Calculated properties

Crystal & Space group & Theory & Energy separation ΔE to the next valence band [eV] \\
\hline
KInSe & Cmcm & r2SCAN+rVV10 & 1.69 \\
MgThSe3 & Cmcm & r2SCAN meta-GGA & 0.53 \\
Cu2ZnSiSe4 & Pmn21 & r2SCAN meta-GGA & 0.15 \\
NaTl3Be2F8 & P-3m1 & r2SCAN meta-GGA & 0.00 \\
NdYCl3 & C2/m & r2SCAN+rVV10 & 0.16 \\
CsHfON & Pca21 & r2SCAN meta-GGA & 0.04 \\
C8H22I6N2Sn2 & C2/c & r2SCAN+rVV10 & 0.00 \\
Hf2Pt2AlBi & I-42d & r2SCAN meta-GGA & 0.00 \\
Sr4RhTaO8 & Cmmm & r2SCAN meta-GGA & 0.03 \\
Rb3Pm2TmSe6 & C2/m & r2SCAN+rVV10 & 0.00 \\
Na6GaAs3 & P-1 & r2SCAN meta-GGA & 0.00 \\
Rb2NaIn3Br6 & C2/m & r2SCAN+rVV10 & 0.00 \\
BaSrS2 & P63/mmc & r2SCAN+rVV10 & 0.34 \\
Cd2ScNbO6 & P21/c & r2SCAN meta-GGA & 0.00 \\
Sm2B4O9 & P-1 & r2SCAN meta-GGA & 0.07 \\
Ba2CdTe2F2 & P-4m2 & r2SCAN+rVV10 & 0.00 \\
huntite-type LuAl3(BO3)4 & - & r2SCAN meta-GGA & 0.01 \\
C6H10Cl2N4 & P21/c & r2SCAN+rVV10 & 0.00 \\
C14H10N2NiO4S4 & P-1 & r2SCAN+rVV10 & 0.09 \\
Ga2GeS4 & Cccm & r2SCAN meta-GGA & 0.00 \\
Sr2(BO3)Br & P-3m1 & r2SCAN meta-GGA & 0.21 \\
C13H22O5 & P-1 & r2SCAN+rVV10 & 0.19 \\
AcInTeO6 & P-31c & r2SCAN meta-GGA & 0.00 \\
HgAlCl4 & P-1 & r2SCAN+rVV10 & 0.57 \\